- InGaZnO₄ (amorphous, low density, 5.53 g/cm³), O atom (bonded to 2 In and 1 Ga; 3.83 Å from the defect) at interstitial H (charge +1; as a hydroxyl; nearest metals Ga at 2.3 Å, Zn at 2.6 Å, Zn at 2.7 Å, Ga at 2.9 Å and In at 3.1 Å): LAK on r2SCAN geometries (remark: such values missed their lab check; a learned potential made the glass) NQCC C_Q for ¹⁷O 4.62 MHz
- tetragonal lead titanate, aluminum atom occupying a lead lattice site: HSE06 hybrid DFT (remark: a further charge may be stable; not checked against measurements) upper limit of the stable charge-state range 1 e, minimum stable charge q_min 0.00 e
- SrTiO₃ (perovskite, 4 f.u. cell, 1 La in place of Sr, 1 Al in place of Ti), minimum-energy configuration among those tried, (001) film, biaxial strain ε∥ = -2%, SG P2, apc ≤ bpc: r2SCAN+rVV10 (remark: this method missed its lab check; for one orientation of the dopants; r2SCAN+rVV10 missed a lab check of how strain shifts anatase's soft mode; omits the quantum motion that keeps real SrTiO3 non-polar) soft-mode frequency along the a axis 107 cm-1, soft-mode frequency ωs in the b direction 118 cm-1, polar soft-mode frequency ωSM along c 141 cm-1, soft-mode dielectric strength normalised to the sum over all polar phonons (E ∥ a) 0.12, soft-mode share of the b-axis lattice permittivity 0.12, soft-mode fraction of the ionic dielectric constant along c 0.71
- cubic zinc-blende GaN with 4.17% of the cations substituted by In, zero external stress, random alloy modelled by one Ga₄₆In₂N₄₈ SQS: DFT (PBEsol) (remark: not checked against measurements) lattice parameter a 4.518 angstrom
- one H substituting for O in amorphous In-Ga-Zn oxide (In:Ga:Zn = 5:1:6), averaged across sites, EF at the CBM, relative to half the O₂ and half the H₂ energies: HSE06 (relaxed in HSE06) (remark: a learned potential made the glass; not checked against measurements) E_f (q = +1) 2.66 eV
- amorphous SiO2 with 4.1 OH per nm², MoO2Cl2 adsorbed on a full inhibitor layer of tris(dimethylamino)(methyl)silane (bound by SiMe(NMe2)3 + H* → SiC5H15N2* + C2H7N; 1.4 per nm²), 1.45 nm² cell: transition-state theory on optB88-vdW//r2SCAN+rVV10 (remark: not checked against measurements; one patch of a glass that a learned potential made; the slab has a lower form; with estimated vibrations) log10 of the rate coefficient for molecular desorption in s⁻¹ at 250 °C 11.5, log10 of the rate coefficient for molecular desorption in s⁻¹ at 400 °C 13.1
- a-In-Ga-O (cation ratio In:Ga = 1:1), O atom (bonded to 4 In; 2.67 Å from the defect) at an O vacancy (charge 0; the missing O was bonded to 3 In; nearest metals In at 1.8 Å, In at 2.0 Å, In at 2.0 Å, Ga at 3.2 Å and In at 3.6 Å): r2SCAN meta-GGA (remark: such values missed their lab check; a learned potential made the glass) NQCC C_Q for ¹⁷O 2.24 MHz, asymmetry parameter η of the electric field gradient tensor 0.88
- bare a-Al₂O₃ slab, reaction AlCl3(NH3)* + 3 H* (on O) → Al vacancy holding 3 H + AlCl3(NH3)(g) at a top Al atom (originally bonded to 3 O), surface area of 1.11 nm² per cell: HSE06-D3(BJ)//r2SCAN+rVV10 (remark: not checked against measurements; a state may be metastable; one patch of a glass that a learned potential made) etch product desorption energy 2.57 eV
- Mo (110), bare, reaction Mo(NMe2)4 → Mo(NMe2)3* + NMe2* (Mo(NMe2)4 = tetrakis(dimethylamido)molybdenum) at a full inhibitor layer of bis(dimethylamino)dimethylsilane (bound by SiMe2(NMe2)2 → SiC6H17N2* + ½ H2; 2.0 per nm²), A = 1.54 nm² per cell: optB88-vdW//r2SCAN+rVV10 (remark: not checked against measurements; a product has no bond to the surface, and might desorb; the inhibitors move aside, over an unknown barrier) reaction energy with the products still adsorbed, referenced to the separated reactants 0.41 eV
- gaseous InMe3(NH3), name: amminetrimethylindium: PBE0-D3(BJ)//ωB97X-D3(BJ) (remark: not checked against measurements; the ion is at best metastable) vertical detachment energy of the anion (weakly bound fragments) 1.15 eV
- an O vacancy near the interface of amorphous SiO2 on amorphous InGaZnO4, 1.5 Å into the amorphous SiO2 from interface 2, at a site bonded to 2 Si: r2SCAN meta-GGA (remark: one site in one model; one charge is only metastable; includes a wider rearrangement of the stack; the carrier is trapped on other atoms nearby; a lower state of another sort isn't counted; not converged with the cell's size; the same calculation in HSE06 missed its lab check) (+2/0) charge transition level above the VBM of amorphous InGaZnO₄ 2.93 eV, (+1/0) charge transition level above the VBM of amorphous InGaZnO₄ 2.01 eV
- SiClI₂ adspecies on the Si termination of NbSi₂(101̄2): optB88-vdW//rev-vdW-DF2 (remark: the same calculation in rev-vdW-DF2 missed its lab check) formation energy w.r.t. HCl(g) + SiH₄(g) + HI(g) + H₂(g) -3.58 eV